Task: estimate the WC result for Sn3CuNi2 in R-3c.
Answer: average DOS within approximately ±0.4 eV of the Fermi level 0.478 states/eV per atom

Task: estimate the PBEsol result for Ni2CuAl6 in Immm.
Answer: volume 15.1 Å³ per atom

Q: What does PBEsol give for MnFe14Al in Cmmm (+1.5% uniaxial strain along [001], other dimensions held) (remark: doubtful)?
A: The strain-induced change in total energy is 2.566 meV atom⁻¹.

Task: estimate the revM11 result for SnTeS4 in P-1 (+0.5% biaxial strain in the (100) plane).
Answer: calculated band gap Eg 5.92 eV

Q: What does LDA give for YGaB2O6 in R-3 (remark: doubtful: it includes the strain energy of another functional's geometry)?
A: The ΔEf is -2.95 eV atom⁻¹.

Q: What does rVV10 give for C7H6Cl4N2O2 in Cc (at 8 GPa) (remark: doubtful: two programs disagree under rVV10)?
A: The reciprocal of the direction-averaged inverse hole effective mass is 4.919 m₀.

Task: estimate the r²SCAN+rVV10 result for Cr2OSBr2 in Pmmn (at 1.5 GPa).
Answer: volume 19.3 Å³ per atom

Q: What does PBEsol give for Lu6In2O in Fm-3m?
A: The ΔEf is -0.88 eV atom⁻¹.

Task: estimate the GFN1-xTB (tight binding) result for Ga2Al2PAs3 in P3m1.
Answer: volume 22.6 Å³ per atom

Q: What does PBEsol+SOC give for Ti2In3 in P4/m?
A: The average DOS within approximately ±0.2 eV of the Fermi level is 0.669 states/eV per atom.

Task: estimate the PET-MAD-S 1.6 (machine-learned potential) result for Mo3Te4 in R-3 (+0.8% biaxial strain in the (11-20) plane).
Answer: strain-induced change in total energy 0.544 meV atom⁻¹ and average in-plane stress (σxx + σyy)/2 (tensile > 0) 0.415 GPa

Task: estimate the PBEsol result for MgCd2Zn3S6 in P3m1 (+2% biaxial strain in the (11-20) plane, other dimensions held).
Answer: reciprocal of the direction-averaged inverse hole effective mass 0.509 m₀, strain-induced change in total energy 7.502 meV atom⁻¹ and average in-plane stress (σxx + σyy)/2 (tensile > 0) 2.919 GPa